{"formula": "Pt5SiBi", "sg": "No. 123", "case": "V_Pt (q = 0) center (11-fold site), 28-atom cell, from the pure elements", "xc": "GGA-PBEsol", "formation energy E_f [eV]": 0.93}
{"formula": "GaAl5P3Sb3", "sg": "Pmm2", "case": "neutral Ga-on-P antisite (site 2 of 2), 24-atom cell, from the pure elements", "xc": "r²SCAN", "formation energy E_f [eV]": 3.10}
{"formula": "AlCuRh14", "sg": "No. 123", "case": "V_Rh (q = 0) center (site 3 of 5), 32-atom cell, from the pure elements", "xc": "HSE", "remark": "doubtful: it includes the strain energy of another functional's geometry", "formation energy E_f [eV]": 2.23}
{"formula": "Ca2VO3", "sg": "Immm", "case": "neutral V-on-Ca antisite, 36-atom cell, from the pure elements", "xc": "HSE", "formation energy E_f [eV]": 1.18}